{"formula": "orthorhombic Sn8PdNi", "sg": "No. 21", "xc": "SevenNet-0 (machine-learned potential)", "formation energy [eV atom⁻¹]": -0.21}
{"formula": "CsLiTeSe", "sg": "P3m1", "xc": "HSE", "formation energy [eV atom⁻¹]": -0.86}
{"formula": "rhombohedral Co4P4Se3S", "sg": "No. 146", "xc": "HSE", "formation energy [eV atom⁻¹]": -0.49}
{"formula": "cubic TlRhTaLi", "sg": "No. 216", "xc": "RPA@r2SCAN", "remark": "doubtful: it includes the strain energy of another functional's geometry", "formation energy [eV atom⁻¹]": -0.16}
{"formula": "ScNi2Sb", "sg": "Fm-3m", "xc": "GGA-PBEsol", "formation energy [eV atom⁻¹]": -0.58}
{"formula": "tetragonal NiPtCo3Ru5", "sg": "No. 99", "xc": "GGA-PBEsol", "remark": "doubtful", "formation energy [eV atom⁻¹]": 0.15}
{"formula": "Zr8FeCoZn2", "sg": "I4/mmm", "xc": "PET-OMat-S (machine-learned potential)", "formation energy [eV atom⁻¹]": -0.17}
{"formula": "tetragonal ReLaNa2N4", "sg": "No. 82", "xc": "PET-OMat-S (machine-learned potential)", "formation energy [eV atom⁻¹]": -0.66}
{"formula": "tetragonal Tl2PdF5", "sg": "No. 123", "xc": "SevenNet-l3i5 (machine-learned potential)", "formation energy [eV atom⁻¹]": -1.63}
{"formula": "Zn4SSeTe2", "sg": "C2/m", "xc": "GGA-PBEsol", "formation energy [eV atom⁻¹]": -0.28}
{"formula": "rhombohedral Sn3In2Pd3", "sg": "No. 166", "xc": "rev-vdW-DF2", "remark": "doubtful: it includes the strain energy of another functional's geometry", "formation energy [eV atom⁻¹]": -0.05}
{"formula": "cubic SnAuNi2", "sg": "No. 216", "xc": "GGA-PBEsol", "formation energy [eV atom⁻¹]": 0.01}
{"formula": "AlPb2NbO6", "sg": "Amm2", "xc": "r²SCAN", "formation energy [eV atom⁻¹]": -2.40}
{"formula": "Rb2KAg3Sb2", "sg": "R-3m", "xc": "r²SCAN", "formation energy [eV atom⁻¹]": -0.41}
{"formula": "tetragonal InFe7N2", "sg": "No. 123", "xc": "SCAN", "remark": "doubtful", "formation energy [eV atom⁻¹]": -0.09}
{"formula": "tetragonal WC (tungsten monocarbide)", "sg": "No. 129", "lab value": "WC (P-6m2): formation enthalpy = -38.09 kJ/mol (298 K)", "xc": "r²SCAN", "formation energy [eV atom⁻¹]": 0.24}
{"formula": "orthorhombic PtSnS4", "sg": "No. 28", "xc": "LAK", "remark": "doubtful: it includes the strain energy of another functional's geometry", "formation energy [eV atom⁻¹]": -0.52}
{"formula": "ScAu6Zn", "sg": "Cm", "xc": "MACE-MPA-0 (machine-learned potential)", "formation energy [eV atom⁻¹]": -0.32}
{"formula": "KLiAgF6", "sg": "P-31c", "xc": "mBEEF", "remark": "doubtful: it includes the strain energy of another functional's geometry", "formation energy [eV atom⁻¹]": -1.97}
{"formula": "monoclinic Hf3ZrSi3Ge", "sg": "No. 6", "xc": "GGA-PBEsol", "formation energy [eV atom⁻¹]": -0.88}
{"formula": "tetragonal Ca4AsS2Cl", "sg": "No. 139", "xc": "PET-OMAD-S (machine-learned potential)", "formation energy [eV atom⁻¹]": -1.95}
{"formula": "tetragonal PtFe7", "sg": "No. 123", "xc": "GGA-PBEsol", "formation energy [eV atom⁻¹]": -0.02}
{"formula": "Sr2GaTe4", "sg": "P21/m", "xc": "HSE", "remark": "doubtful: it includes the strain energy of another functional's geometry", "formation energy [eV atom⁻¹]": -1.21}
{"formula": "InSbSe", "sg": "Cm", "xc": "rev-vdW-DF2", "formation energy [eV atom⁻¹]": -0.28}
{"formula": "trigonal Al2NiCo2Ru", "sg": "No. 156", "xc": "LDA", "remark": "doubtful", "formation energy [eV atom⁻¹]": -0.35}
{"formula": "PbGe4O9", "sg": "C2", "xc": "r2SCAN+rVV10", "formation energy [eV atom⁻¹]": -1.79}
{"formula": "monoclinic In4Al2Ba3", "sg": "No. 12", "xc": "r²SCAN", "formation energy [eV atom⁻¹]": -0.48}
{"formula": "monoclinic SnV3Ge5", "sg": "No. 5", "xc": "MACE-MPA-0 (machine-learned potential)", "formation energy [eV atom⁻¹]": -0.07}
{"formula": "tetragonal NiRhV2", "sg": "No. 123", "xc": "r²SCAN", "formation energy [eV atom⁻¹]": -0.24}
{"formula": "orthorhombic Al2Ni3Cr", "sg": "No. 65", "xc": "GGA-PBEsol", "formation energy [eV atom⁻¹]": -0.37}
{"formula": "tetragonal AuNi6Rh", "sg": "No. 123", "xc": "optPBE-vdW", "remark": "doubtful: it includes the strain energy of another functional's geometry", "formation energy [eV atom⁻¹]": 0.07}
{"formula": "tetragonal PtScNS", "sg": "No. 123", "xc": "revTPSS", "formation energy [eV atom⁻¹]": -0.60}